Simulation summary

We ran r2SCAN+rVV10 on ordered GaSe₀.₅S₀.₅ (space group P3̄m1, no. 164) and found that its average on-site force constant of Ga is 162 N/m, its average on-site force constant of Se is 145 N/m and its average on-site force constant of S is 135 N/m.
We ran r2SCAN + SOC on ErTlS₂ (space group R3̄m, no. 166) and found that its intrinsic Seebeck coefficient at 900 K is 335 μV K⁻¹.
We ran DFT (r2SCAN) on sillenite Bi₁₂SiO₂₀ and found that its heat capacity per unit mass at constant volume and 298 K is 0.237 J/g·K.
We ran r2SCAN+rVV10 on SnPbS₃ (space group Pnma, no. 62) and found that its phonon cut-off frequency ν_max is 324 cm⁻¹, its average phonon frequency is 178 cm⁻¹, its Debye temperature from the mean phonon frequency is 341 K, its widest gap in the phonon density of states is 8 cm⁻¹, its zero-point vibrational energy is 33.1 meV per atom and its heat capacity per unit mass at constant volume and 298 K is 0.274 J/g·K.
We ran DFT (r2SCAN) on ZnMg₂CaF₈ (space group Cmmm, no. 65) and found that its Ca root mean square displacement (1D RMSD) at 0 K is 0.048 Å, its Mg root mean square displacement (1D RMSD) at 0 K is 0.052 Å, its Zn root mean square displacement (1D RMSD) at 0 K is 0.042 Å and its F root mean square displacement (1D RMSD) at 0 K is 0.064 Å.
When ZrSn2O6 (space group P-31m) is calculated with DFT (r2SCAN), the ΔH_f is -2.39 eV/atom.
When CaV2O6 (space group C2/c) (at 300 K) is calculated with DFT (r2SCAN), the frequency at 50% cumulative lattice thermal conductivity is 102 cm⁻¹ and the frequency at 90% cumulative lattice thermal conductivity is 718 cm⁻¹.
When SrSc2O4 (space group Pnma) (at 300 K) is calculated with DFT (r2SCAN), the median speed of the phonons responsible for heat conduction along the easiest heat-flow direction is 2.6 km/s and the τ_median of heat carriers along the axis of largest κ is 3.8 ps.